Computed values

Al₇InN₈ (Cm, #8), tantalum substitutional on aluminum, alloy with ordered site occupancy, 4b crystallographic site with 4 adjacent nitrogen atoms, 1.90 Å away on average by DD-RSH-CAM → maximum stable charge state 2 e, minimum stable charge state 0.00 e
gaseous WF6(NHMe2), name: (dimethylamine)hexafluorotungsten by ωB97M-V//ωB97X-D3(BJ) (remark: not checked against measurements) → ionisation energy (vertical) 11.81 eV, adiabatic IP (cation fragments into a weakly bound complex) 8.59 eV, vertical electron affinity (VEA) 1.73 eV, EA (adiabatic, anion made up of loosely associated fragments) 2.79 eV, anion vertical detachment energy (anion consists of loosely bound fragments) 3.99 eV
Ge(100)-(2×1), with one OH and one H on each dimer, and every OH on the same side of the row, reaction O-H* + Hf(NMe2)4 → O-Hf(NMe2)3* + HNMe2 (first ligand exchange), 1.28 nm² cell by HSE06-D3(BJ)//r2SCAN+rVV10 (remark: r2SCAN+rVV10 missed its lab check on barriers; no saddle was found; the barrier from the intact adsorbed state is unknown) → effective energy barrier including the desorption step (largest climb from any state to any later state) 1.12 eV
gas-phase dissociative electron attachment e⁻ + InCpMe2 → InCpMe + CH3⁻ by ωB97M-V//ωB97X-D3(BJ) (remark: not checked against measurements) → minimum energy thermochemically required for the reaction at 0 K 2.50 eV